With PBEsol, we obtain for the band of the umbrella of SiH3 bonded to O (one mode per cell) at the reacting site after the step O-H* + SiH3(NiPr2) → O-SiH3* + HNiPr2 on α-cristobalite SiO2(101) with 4.9 single silanols per nm² (1.6 nm² cell) (remark: such values missed their lab check in r2SCAN+rVV10; the product may have lower forms) a harmonic vibrational wavenumber ν̃ of 950 1/cm.
With PBEsol, we obtain for the band of the symmetric Hf-Cl stretch of Cl bonded to Hf (one mode per cell) at the reacting site after the step C-H* + HfCl4 → C-HfCl3* + HCl on diamond(111) with one C–H bond at each surface C atom (cell area 0.9 nm²) (remark: the product may have lower forms; less sure, as it couples to atoms that were held) a harmonic vibrational wavenumber ν̃ of 373 1/cm.